compound  case  method  remark  result
C_i at an asymmetric Σ27 GB in bcc W ((1 -4 1)/(-11 -4 5), 35.4°)  site at rank 55 of 77 in descending stability according to a machine-learned interatomic potential, solute atoms per area 0.78 nm⁻²  PBEsol + Landauer transport  the same calculation in r2SCAN missed its lab check on pure metals' clean boundaries; may depend on the cell's size  excess specific resistance relative to the clean boundary 0.061 fΩ m²; resistance–area product (RA) 1.43 fΩ m²; average electron reflection coefficient, incident from the (1 -4 1) grain 57.6 %; average electron reflection coefficient, incident from the (-11 -4 5) grain 56.8 %; Landauer conductance per unit cross-sectional area 0.4015 ×10¹⁵ S/m²
Co-doped Σ7 (321)[-111] symmetric tilt grain boundary of fcc Ir  substitutional (Ir replaced), solute loading 1.21 atoms per nm²  LDA + Landauer transport  the same calculation in r2SCAN missed its lab check on pure metals' clean boundaries; what a magnetic solute adds depends strongly on the functional; may not be converged  excess specific resistance relative to the clean boundary 0.023 fΩ m²; resistance–area product (RA) 0.737 fΩ m²; electron reflection coefficient R (mean) 59.9 %; Landauer conductance per unit cross-sectional area 0.8124 ×10¹⁵ S/m²